Computed values

According to HSE06 hybrid DFT, the Al$_{\mathrm{Hf}}$–Ta$_{\mathrm{Hf}}$ pair in o-hafnium(IV) oxide (Pca2$_{1}$) (charge -1, spin 1/2, about C1 symmetry, nucleus: Ta with 7 O at 1.97 to 2.33 Å, part of the defect and with the most spin) (remark: transition-metal guests' couplings missed their lab check; much of the isotropic part may be the PAW potential's error; the PAW potential made test molecules' isotropic parts too large; the electron may be partly the host's own; the orbital term is left out, and may be large; the isotropic part lacks core polarization; in a test radical the isotropic part was over 25% off the all-electron value) has an isotropic ¹⁸¹Ta hyperfine coupling a of -490 MHz. At the DD-PBE0 on HSE06 geometries level, Ge on Zr's site next to Ta on Zr's site in monoclinic ZrO2 (P21/c) (charge 0, spin 1/2, about C1 symmetry, nucleus: Ta with 7 O at 1.96 to 2.25 Å, part of the defect, 3.89 Å from the atom with the most spin) (remark: transition-metal guests' couplings missed their lab check; this charge is never the stable one; the PAW potential made test molecules' isotropic parts too large; the isotropic part lacks core polarization) shows an isotropic ¹⁸¹Ta hyperfine coupling a of -11.9 MHz.